CaRuO4 [I41/amd], Ir substituting for Ru, 1 in 8
functional: PBEsol
remark: doubtful: two programs disagree under PBEsol
substitution energy: 1.8 eV

Sc3RuGa3Ge2 [P31m, no. 157], W substitutional on Sc, 1/9 substitution
functional: OFR2
remark: doubtful: it includes the strain energy of another functional's geometry
substitution energy: 3.5 eV

SiC2N4 [Pn-3m, no. 224], Cu substitutional on Si, 1/4 substitution
functional: LDA
remark: doubtful: it includes the strain energy of another functional's geometry
substitution energy: 7.7 eV

PdCu2In [P4/mmm], Fe substituting for Cu, 1 in 16
functional: r2SCAN
substitution energy: 0.6 eV

TaNb2CN2 [P3m1, no. 156], Se substitutional on C (site 1 of 2), 1/8 substitution
functional: PBEsol
substitution energy: 4.3 eV

ordered Hf0.8Ti0.2C [I4/m, no. 87], Sc substitutional on Ti, 1/4 substitution
functional: r2SCAN
substitution energy: 0.5 eV

BaIrNiSi2 [I-4m2, no. 119], Mn substitutional on Ir, 1/5 substitution
functional: PET-OMat-S (machine-learned potential)
substitution energy: 1.2 eV

A15 Nb3Al [Pm-3n, no. 223], Zn substitutional on Nb, 1/24 substitution
functional: r2SCAN+SOC
remark: doubtful: it includes the strain energy of another functional's geometry
substitution energy: 0.0 eV

Sr3Pt4Ga7 [P-1, no. 2], Fe substitutional on Pt (5-fold site), 1/8 substitution
functional: PBEsol
substitution energy: 2.5 eV

Cu6ZnO8 [I4/mmm], F substituting for O, 1 in 16
functional: SevenNet-0 (machine-learned potential)
substitution energy: -1.0 eV

CaBi2ZrO6 [R3, no. 146], Cd substitutional on Bi (site 2 of 2), 1/8 substitution
functional: r2SCAN
substitution energy: 1.4 eV

HfCl2Br2 [P2/c, no. 13], Te substitutional on Br, 1/12 substitution
functional: PBEsol
remark: doubtful: it includes the strain energy of another functional's geometry
substitution energy: 2.6 eV

RbCu4Se3 [P4/mmm, no. 123], Cd substitutional on Cu, 1/16 substitution
functional: r2SCAN+SOC
remark: doubtful: it includes the strain energy of another functional's geometry
substitution energy: -0.4 eV

SrCa2ZnN [Pmmm, no. 47], Ba substitutional on Sr, 1/6 substitution
functional: HSE06
substitution energy: 0.3 eV

Ti5Se4 [I4/m, no. 87], Nb substitutional on Ti (7-fold site), 1/15 substitution
functional: r2SCAN+SOC
remark: doubtful: it includes the strain energy of another functional's geometry
substitution energy: 0.6 eV

Be2Zn3SSe4 [I-4m2], Te substituting for S, 1 in 5
functional: HSE06
substitution energy: 1.1 eV

Hf3Ta4NbC8 [Cm], O substituting for C (site 2 of 8), 1 in 24
functional: HSE06
substitution energy: -3.4 eV

FeSi-type PdAl, As substitutional on Pd, 1/16 substitution
functional: rVV10
remark: doubtful: it includes the strain energy of another functional's geometry
substitution energy: 2.6 eV

TiSi2 [P3212], Ag substituting for Ti, 1 in 9
functional: r2SCAN+SOC
remark: doubtful: it includes the strain energy of another functional's geometry
substitution energy: 3.4 eV

SrLaTi2O6 [Pmn2_1, no. 31], C substitutional on O (site 3 of 4), 1/24 substitution
functional: HSE06
remark: doubtful: it includes the strain energy of another functional's geometry
substitution energy: 5.1 eV

YbAu2 [I4/mmm], Ta substituting for Yb, 1 in 9
functional: MACE-MPA-0 (machine-learned potential)
substitution energy: 3.0 eV

wurtzite-stannite Cu2ZnSiSe4, Ni substitutional on Si, 1/4 substitution
functional: MACE-MPA-0 (machine-learned potential)
substitution energy: 1.2 eV

In2Al4P3As3 [P3m1, no. 156], Ga substitutional on In (next to 3 As and 1 P), 1/8 substitution
functional: r2SCAN-L
remark: doubtful: it includes the strain energy of another functional's geometry
substitution energy: -0.4 eV

AlSb [F-43m], Hg substituting for Al, 1 in 27
functional: LDA
remark: doubtful: it includes the strain energy of another functional's geometry
substitution energy: 1.0 eV